{"formula": "aqueous conversion of [Co(OH)(H2O)5]⁺ (octahedral, quartet) to [Co(OH)(H2O)4]⁺ (trigonal bipyramidal, quartet)", "case": "stoichiometry completed with H₂O(l)", "xc": "r2SCAN-D4/SMD//B3LYP-D4 with no outer waters", "remark": "not checked against measurements", "standard Gibbs energy change at 25 °C [kJ/mol]": 4.6}
{"formula": "Zr(O2)(H2O)6²⁺ (aq)", "case": "distorted dodecahedral, singlet, ligand bound by 2 O; ligand, in any protonation state: peroxide", "xc": "B3LYP-D4/C-PCM with no outer waters", "O-H bond length of the most positive H [Å]": 0.971, "zero-point energy [kJ/mol]": 399.2, "coordination number of Zr": 8}
{"formula": "transition structure for the gas-phase conversion of MoO2Br2 and SiH(OSiH3)3 into MoH(O)2Br and SiBr(OSiH3)3", "case": "singlet path; second reactant: a molecular model of a hydride; surface modeled: silica", "xc": "ωB97X-D3(BJ)", "Si-Br distance (forming bond) [Å]": 2.63, "Si-Br Mayer bond order (forming bond)": 0.46}
{"formula": "monoclinic (P21/c) ZrO2 with La on 12.5% of the cation sites and F on 6.25% of the anion sites", "case": "stress-free, one quasi-random Zr28La4O60F4 cell", "xc": "r2SCAN+rVV10", "monoclinic angle [degrees]": 98.6, "volume per cation site [Å³]": 36.77}
{"formula": "orthorhombic Pca2₁ ZrO2", "case": "(001) thin film, +3% biaxial misfit strain, collective polarization reversal with O²⁻ moving across the cation layers, via space group Pbcm", "xc": "r2SCAN+rVV10", "mean travel of the anions relative to the cations [Å]": 0.764, "effective charge of an anion over its travel [e]": -2.11}
{"formula": "bare Cu(111)", "case": "surface Cu atom (bonded to 9 Cu, and to Zr of the adsorbate; 0.3 Å below the adsorbate-free surface's top heavy atom) beside intact adsorbed ZrBr4, coverage 1.14 per nm²", "xc": "r2SCAN+rVV10", "shortest bond length Cu-Cu [Å]": 2.36, "longest bond length Cu-Cu [Å]": 2.54, "bond length Cu-Zr (to the adsorbate) [Å]": 2.42}
{"formula": "D022 Al3Hf", "sg": "I4/mmm", "case": "r2SCAN structure", "xc": "r2SCAN+SOC + Boltzmann transport with a constant relaxation time", "remark": "the same calculation in r2SCAN missed its lab check on Hall coefficients for a constant mean free path; a component's sign depends on the scattering that is assumed", "ordinary weak-field Hall coefficient at 295 K (negative if electron-like) (field along a) [×10⁻¹⁰ m³/C]": -0.428, "ordinary weak-field Hall coefficient at 295 K (negative if electron-like) (field along c) [×10⁻¹⁰ m³/C]": 1.11, "ordinary weak-field Hall coefficient at 295 K (negative if electron-like) (averaged over directions) [×10⁻¹⁰ m³/C]": 0.084}
{"formula": "Zn and Hf co-doped wurtzite AlN (8.33% and 8.33% of cation sites, respectively)", "case": "(0001) film, in-plane biaxial strain -2%, a single quasi-random Al40Zn4Hf4N48 configuration", "xc": "r2SCAN+rVV10", "mean Born effective charge of N (perpendicular to c) [e]": -2.59, "mean Born effective charge of N (along c) [e]": -2.76}
{"formula": "H2O2 adsorption complex on OH-covered amorphous Al2O3, with 7.2 OH groups/nm²", "case": "0.90 intact molecules per nm²", "xc": "HSE06-D3//r2SCAN+rVV10", "remark": "not checked against measurements; one small patch, and a learned potential made the glass; the surface is metastable, as it has a lower form", "adsorption energy (negative if bound) [eV]": -1.17}
{"formula": "β-Si3N4", "sg": "P63/m", "case": "Si on N's site next to a vacancy of N, charge +1, spin 1/2, on the N site with 3 Si at a mean 1.73 Å and the N site with 3 Si at a mean 1.74 Å, about C1 symmetry, nucleus: Si with 3 N at 1.73 Å, with the most spin", "xc": "HSE06", "remark": "the isotropic part lacks core polarization", "isotropic ²⁹Si hyperfine coupling a [MHz]": -437, "axial ²⁹Si hyperfine coupling b (A∥ = a + 2b) [MHz]": -34.7}
{"formula": "amorphous Hf2Si2O5N2", "case": "reaction Hf-O + H2O → Hf-OH + H-O of one molecule with one Hf-O bond, at one 2.11 Å bond picked as typical, with the attacked Hf bonded to 4 O and 2 N, and the leaving O to 1 Si and 2 Hf at angles of 97° and 100° to the bond", "xc": "rev-vdW-DF2 on r2SCAN+rVV10 geometries", "remark": "not checked against measurements; a learned potential made the glass; other bonds change too; the search is unsure in glasses with a metal", "energy of the molecule beside the bond before it reacts (relative to the free gas and the empty glass) [eV]": -0.32}
{"formula": "gaseous V(OH)3", "case": "name: trihydroxovanadium", "xc": "binary-encounter-Bethe (BEB) theory on Hartree-Fock orbitals with an ωB97M-V threshold", "remark": "not checked against measurements; Hartree-Fock's electronic state may differ from DFT's", "peak total electron-impact ionization cross section [Å²]": 8.59, "electron energy at the peak of the ionization cross section [eV]": 98}